Simulation summary

Compound  Space group  experiment  Functional  Computed smallest direct gap [eV]
trigonal tin nitride  #159  Sn3N4 (γ, spinel, Fd-3m): band gap = 1.55 eV  r²SCAN  0.715
RbLuTi2O6  Amm2  -  r²SCAN  3.284